Zn$_2$SeTe (space group P-4m2, #115) (uniaxial [001] strain of +0.5%) was studied in Stillinger-Weber (force field), where its strain-induced change in total energy equals 0.127 meV atom⁻¹ and its tension-positive uniaxial stress equals 0.320 GPa.
Within HSE06@PBE, γ-magnesium orthogermanate (at 6 GPa) is found to have a theoretical E$_g$^dir of 5.402 eV. In experiments on Mg2GeO4 (spinel, Fd-3m), the optical gap is 5.1 eV (film, spectroscopic ellipsometry).